Computed values

Calculations on 1L GeSe on a NbS2 electrode with r2SCAN+rVV10 with HSE06 band edges (remark: this method failed a lab check: a barrier's change between two contacts, against spectra) yield an electron barrier of 1.86 eV and a hole barrier of 0.0115 eV.

With r2SCAN+rVV10 with HSE06 band edges, we obtain for hexagonal MnSb(10-11) on tetragonal BaTe3(100) (remark: this method failed a lab check: a barrier's change between two metals on one substrate) an electron barrier of 0.699 eV and a hole barrier of 0.683 eV.

With r2SCAN+rVV10 with HSE06 band edges, we obtain for 1L WSe2 on an IrO2(110) electrode (remark: this method failed a lab check: a barrier's change between two contacts, against spectra) an electron barrier of 1.79 eV and a hole barrier of -0.0404 eV.

Calculations on tetragonal Mo3B2(100) on orthorhombic SrHfO3(001) with r2SCAN+rVV10 with HSE06 band edges (remark: this method failed a lab check: a barrier's change between two metals on one substrate) yield an electron barrier of 1.22 eV and a hole barrier of 4.52 eV.

With r2SCAN+rVV10 with HSE06 band edges, we obtain for I4/mmm MoSi2(110) on P63/mmc BN(0001) (remark: this method failed a lab check: a barrier's change between two metals on one substrate) an electron barrier of 2.39 eV and a hole barrier of 3.12 eV.

Calculations on P4/nmm TaMoN(001) on P42/nmc ZrO2(001) with r2SCAN+rVV10 with HSE06 band edges (remark: this method failed a lab check: a barrier's change between two metals on one substrate) yield an electron barrier of 0.669 eV and a hole barrier of 5.02 eV.

Calculations on tetragonal Cr5B3(101) on tetragonal ZnSiAs2(100), coincidence cell 2 with r2SCAN+rVV10 with HSE06 band edges (remark: this method failed a lab check: a barrier's change between two metals on one substrate) yield an electron barrier of 1.21 eV and a hole barrier of 0.484 eV.

With r2SCAN+rVV10 with HSE06 band edges, we obtain for Fm-3m Al(100) on Fd-3m Ge(100) (remark: this method failed a lab check: a barrier's change between two metals on one substrate) an electron barrier of 0.560 eV and a hole barrier of 0.111 eV. In the lab, Al on Ge shows a Schottky barrier for electrons of 0.48 eV (300 K, n-type, vacuum-cleaved surface, capacitance-voltage) and a Schottky barrier for holes of 0.18 eV (interface Fermi level relative to valence band maximum).

Calculations on monolayer MoSSe (S side down) on NbC(100) with r2SCAN+rVV10 with HSE06 band edges (remark: this method failed a lab check: a barrier's change between two contacts, against spectra) yield an electron barrier of 0.191 eV and a hole barrier of 1.76 eV.

Calculations on 1L Sb2Te3 on a Bi(0001) electrode with r2SCAN+rVV10 with HSE06 band edges (remark: this method failed a lab check: a barrier's change between two contacts, against spectra) yield an electron barrier of -0.237 eV and a hole barrier of 0.971 eV.

With r2SCAN+rVV10 with HSE06 band edges, we obtain for 1L MoS2 on a Mg(0001) electrode (remark: this method failed a lab check: a barrier's change between two contacts, against spectra) an electron barrier of 0.401 eV and a hole barrier of 1.68 eV.

Calculations on a Zr/Cd2SeTe(001) Schottky contact with r2SCAN with HSE06 band edges (remark: this method failed a lab check: a barrier's change between two contacts on one III–V crystal; this method failed a lab check: a barrier's change between two nitrides or other such compounds on Si or Ge) yield an electron barrier of -0.0464 eV and a hole barrier of 1.14 eV.

Calculations on I41md TaAs(103) on F-43m ZnS(110), fit 2 with r2SCAN+rVV10 with HSE06 band edges (remark: this method failed a lab check: a barrier's change between two metals on one substrate) yield an electron barrier of 1.48 eV and a hole barrier of 1.92 eV.

With r2SCAN+rVV10 with HSE06 band edges, we obtain for hexagonal Ti(10-10) on cubic TlBr(110) (remark: this method failed a lab check: a barrier's change between two metals on one substrate) an electron barrier of 0.368 eV and a hole barrier of 1.48 eV.

With r2SCAN+rVV10 with HSE06 band edges, we obtain for P63/mmc C(0001) on R-3c Al2O3(0001) (remark: this method failed a lab check: a barrier's change between two metals on one substrate) an electron barrier of 5.44 eV and a hole barrier of 2.76 eV. As measured, C on Al2O3 has a Schottky barrier for electrons of 3.3 eV (graphene contact). As measured, the interface of C with Al2O3 has a valence band offset of 3.9 eV (in size, film, 150 C ALD Al2O3 on NO2-adsorbed hydrogen-terminated diamond, XPS).

Calculations on fcc Pd(111) on hexagonal WS2(0001) with r2SCAN+rVV10 with HSE06 band edges (remark: this method failed a lab check: a barrier's change between two metals on one substrate) yield an electron barrier of 0.936 eV and a hole barrier of 0.568 eV.

Calculations on I41md NbP(103) on R-3c InF3(10-14), fit 2 with r2SCAN+rVV10 with HSE06 band edges (remark: this method failed a lab check: a barrier's change between two metals on one substrate) yield an electron barrier of 0.899 eV and a hole barrier of 5.54 eV.

With r2SCAN+rVV10 with HSE06 band edges, we obtain for orthorhombic TiGe2(001) on rhombohedral GeTe(11-20) (remark: this method failed a lab check: a barrier's change between two metals on one substrate) an electron barrier of 0.644 eV.

Calculations on an Ag/ZnS(110) Schottky contact with r2SCAN with HSE06 band edges (remark: this method failed a lab check: a barrier's change between two contacts on one III–V crystal; this method failed a lab check: a barrier's change between two nitrides or other such compounds on Si or Ge) yield an electron barrier of 1.61 eV and a hole barrier of 1.75 eV. Measurements on Ag on ZnS find a Schottky barrier for electrons of 1.65 eV (300 K, vacuum cleaved, photoresponse).

With r2SCAN+rVV10 with HSE06 band edges, we obtain for Cmcm Nb2B3(010) on I4/mmm Ba2SnO4(001) (remark: this method failed a lab check: a barrier's change between two metals on one substrate) an electron barrier of 0.244 eV and a hole barrier of 4.18 eV.

With r2SCAN+rVV10 with HSE06 band edges, we obtain for trigonal Ag2F(10-10) on orthorhombic MoO3(100) (remark: this method failed a lab check: a barrier's change between two metals on one substrate) an electron barrier of 0.273 eV and a hole barrier of 2.93 eV.

With r2SCAN+rVV10 with HSE06 band edges, we obtain for delafossite PtCoO2(0001) on antifluorite K2Te(111) (remark: this method failed a lab check: a barrier's change between two metals on one substrate) an electron barrier of -0.137 eV and a hole barrier of 2.92 eV.

With r2SCAN+rVV10 with HSE06 band edges, we obtain for Cmc21 MoP2(111) on Fm-3m CaS(100), fit 2 (remark: this method failed a lab check: a barrier's change between two metals on one substrate) an electron barrier of 1.64 eV and a hole barrier of 1.76 eV.

With r2SCAN+rVV10 with HSE06 band edges, we obtain for AlB2-type YbSi2(11-20) on trigonal La2O2S(0001) (remark: this method failed a lab check: a barrier's change between two metals on one substrate) an electron barrier of 1.09 eV and a hole barrier of 2.99 eV.

Calculations on fcc Rh(100) on sulvanite-type Cu3TaTe4(100) with r2SCAN+rVV10 with HSE06 band edges (remark: this method failed a lab check: a barrier's change between two metals on one substrate) yield an electron barrier of 0.753 eV and a hole barrier of 0.880 eV.

With r2SCAN+rVV10 with HSE06 band edges, we obtain for D0a TaNi3(001) on antifluorite K2Te(111) (remark: this method failed a lab check: a barrier's change between two metals on one substrate) an electron barrier of 0.440 eV and a hole barrier of 2.34 eV.

Calculations on a TiN/AlP(001) Schottky contact with r2SCAN with HSE06 band edges (remark: this method failed a lab check: a barrier's change between two contacts on one III–V crystal; this method failed a lab check: a barrier's change between two nitrides or other such compounds on Si or Ge) yield an electron barrier of 0.836 eV and a hole barrier of 1.42 eV.

With r2SCAN with HSE06 band edges, we obtain for an Ir2Si/Ge(110) Schottky contact an electron barrier of 0.664 eV and a hole barrier of -0.0109 eV.

Calculations on fcc Pt(110) on orthorhombic NdGaO3(001) with r2SCAN+rVV10 with HSE06 band edges (remark: this method failed a lab check: a barrier's change between two metals on one substrate; 4f levels left out) yield an electron barrier of 3.35 eV and a hole barrier of 2.33 eV.

With r2SCAN+rVV10 with HSE06 band edges, we obtain for tetragonal Ti5Se4(100) on orthorhombic Zn2SnO4(010) [spinel (110)] (remark: this method failed a lab check: a barrier's change between two metals on one substrate) an electron barrier of 0.0256 eV and a hole barrier of 2.79 eV.

With r2SCAN+rVV10 with HSE06 band edges, we obtain for Rh(001) on ZrO2(001) (baddeleyite structure) an electron barrier of 1.76 eV.

Calculations on CaCu5-type ThIr5(0001) on cubic Li3Sb(110), coincidence cell 2 with r2SCAN+rVV10 with HSE06 band edges (remark: this method failed a lab check: a barrier's change between two metals on one substrate) yield an electron barrier of 0.543 eV and a hole barrier of 0.485 eV.